At the PET-OMat-S (machine-learned potential) level, Sn7Se6Te in C2/m, monoclinic shows a Hill-averaged shear modulus G_H of 21.39 GPa, a VRH Young's modulus of 55.08 GPa, a Poisson's ratio (Voigt–Reuss–Hill average) of 0.287, a polycrystalline longitudinal sound velocity of 3.466 km/s, a polycrystalline shear wave velocity of 1.893 km/s and a Debye temperature (elastic) of 205.9 K.
According to PBEsol, LiVF4 in I41md, tetragonal ((100)-plane biaxial strain: +3.6%, cell clamped out of plane) (remark: doubtful) has a near-Fermi-level density of states (DOS, window half-width ≈ 0.4 eV) of 0.506 states/eV per atom and a spin polarisation in the vicinity of the Fermi level of 100 %.
At the PBEsol level, ZrNbW2N4 in Pmm2, orthorhombic shows an enthalpy of formation of -0.97 eV/atom.
According to PET-OMAD-S (machine-learned potential), 4H-SiC in P63mc, hexagonal (+1.2% (0001) biaxial strain) has a strain energy of 5.214 meV atom⁻¹ and a mean in-plane stress σ_∥ (positive = tensile) of 6.575 GPa.
At the HSE06@PBE level, BaAl2HfO6 in I-42m, tetragonal shows a theoretical band gap E_g of 5.15 eV.
At the PBEsol level, SiGeO4 in Cmmm, orthorhombic (-1.5% (001) biaxial strain) shows a lowest ω_opt(Γ) (< 0 if imaginary) of 177.0 cm^-1, an average ε_∞ of 3.852 and an isotropically averaged refractive index n(λ → ∞) of 1.963.
At the PBEsol level, HfCrC2 in P4/mmm, tetragonal (remark: not the ground state) shows an atomic volume of 10.5 Å³ per atom.
At the LDA level, PbZrO3 in P4mm, tetragonal shows a CBM effective mass of 0.33 m_0.
According to r2SCAN, HfNb7C2N6 in Pmm2, orthorhombic has a d_max from Nb to its first coordination shell of 2.327 Å.
According to PBE, Pt8In2Se in P4/mmm has a near-Fermi-level density of states (DOS, window half-width ≈ 0.4 eV) of 0.426 states/eV per atom.
According to PBEsol, TaSbO5 in Pm (-1.5% biaxial strain in the (001) plane) has a strain energy of 8.151 meV atom⁻¹ and a mean in-plane stress σ_∥ (positive = tensile) of -5.865 GPa.
According to LDA, InLiO in P4/mmm, tetragonal ((001)-plane biaxial strain: +1.5%, cell clamped out of plane) has a near-Fermi-level density of states (DOS, window half-width ≈ 0.2 eV) of 0.156 states/eV per atom, a strain energy of 3.195 meV atom⁻¹ and a mean in-plane stress σ_∥ (positive = tensile) of 2.530 GPa.
According to PBEsol, ScAl3O6 in R-3, rhombohedral has an enthalpy of formation of -3.11 eV/atom.
At the MS2 level, Ba2ZrSnO6 in P4/mmm (remark: doubtful: it includes the strain energy of another functional's geometry) shows an enthalpy of formation of -3.00 eV/atom.
At the SevenNet-0 (machine-learned potential) level, TaNbC2 in P-3m1, trigonal shows a Hill-averaged shear modulus G_H of 136.2 GPa, a VRH Young's modulus of 351.9 GPa, a C11 of 447.7 GPa, a C12 of 180.4 GPa, a C13 of 195.7 GPa and a C33 of 503.9 GPa.
At the PBEsol level, InGaAl2N4 in Pm shows a density ρ of 5.180 g/cm3 and a mean NN distance of 1.928 Å.
At the PBEsol level, Ru2CoNiPt4 in R-3m, rhombohedral (keeping the Ru2CoNiAl4 lattice) shows a mean NN distance of 2.463 Å and a mean distance between the Pt site and its first-shell neighbors of 2.646 Å.
At the PBEsol level, MoCo in P4/mmm (remark: doubtful) shows a near-Fermi-level density of states (DOS, window half-width ≈ 0.2 eV) of 0.621 states/eV per atom.
According to GLLB-SC, SrH2 in Pnma, orthorhombic (keeping the BaH2 lattice) (remark: doubtful) has a harmonic mean of the directional hole effective masses of 3.108 m_0.
According to r2SCAN, a 2D form of SnBiInTe4 (remark: doubtful) has an electron affinity of 4.51 eV.
According to PBE, MnFe2Ni3 in P4/mmm, tetragonal has an atomic volume of 11.4 Å³ per atom.
According to LDA, CuInO2 in P4mm, tetragonal has a near-Fermi-level density of states (DOS, window half-width ≈ 0.2 eV) of 0.299 states/eV per atom and an avg. Fermi velocity v_F of 5.588 10⁵ m/s.
At the LDA level, GaBN2 in R3m, rhombohedral shows a lowest ω_opt(Γ) (< 0 if imaginary) of 264.1 cm^-1.
At the HSE06 level, a sheet of BiSbTe3 shows an electron affinity of 4.19 eV.